non-crystalline InGaZnO4, O atom (bonded to 2 In and 1 Ga; 3.91 Å from the defect) at an O vacancy holding two H (charge 0; as two H on metals; the missing O was bonded to 2 In, 1 Ga and 1 Zn; nearest metals Ga at 2.1 Å, In at 2.2 Å, Zn at 2.3 Å, In at 2.5 Å and Zn at 3.2 Å) by r2SCAN (remark: such values missed their lab check; a learned potential made the glass; the sign means little, as η is near 1) -> ¹⁷O C_Q 3.86 MHz, EFG asymmetry parameter η 0.91